Crystal; Space group; Case; Theory; Calculated VBM–CBM gap [eV]
tetragonal HfRuIr6; No. 123; -; HSE06; 0.00
Ta2Mo; Cmcm; -; PBEsol; 0.00
YCuSnS3; P21/m; -; HSEsol; 1.90
rhombohedral Ba3Sc4O9; No. 148; +4.5% biaxial strain in the (11-20) plane; DD-r2SCANH; 5.65